Q: What does r2SCAN give for Ti2ON2 in P1?
A: The E_hull is 63 meV/atom, the atomization energy per atom is 6.49 eV atom⁻¹ and the ρ_calc is 4.43 g/cm^3.

Task: estimate the r2SCAN+rVV10 result for Rb2MgSnSe4 in I-42m.
Answer: density of states effective mass for electrons 0.39 mₑ, conduction band effective density of states Nc at 300 K 6.2e+18 cm⁻³, energy offset of the second conduction band from the first 2.26 eV, mh* 1.2 mₑ, m*_DOS,h 3.1 mₑ and effective density of states in the valence band at 300 K 1.4e+20 cm⁻³